First-principles data

bare monoclinic-phase ZrO2 (-111) substrate, surface Zr atom (bonded to 6 O, and to N of the adsorbate; 1.3 Å below the adsorbate-free surface's top heavy atom) beside intact adsorbed NMe3, coverage = 0.75/nm2
functional: r2SCAN ΔSCF on r2SCAN+rVV10 geometries
remark: its lab check passed, but had no case like this; its calibration, in a metal, may not carry over; less sure for a transition metal in a compound
core-level Zr 3d5/2 binding energy (from the vacuum level of the adsorbate-free surface, calibrated to one measured line): 186.72 eV